Cu6SeS5 [P3m1] by PET-OMat-S (machine-learned potential) -> enthalpy of formation -0.18 eV atom⁻¹
InB₃Sb₄ [P4̄3m] by PET-MAD-S 1.6 (machine-learned potential) -> enthalpy of formation 0.44 eV atom⁻¹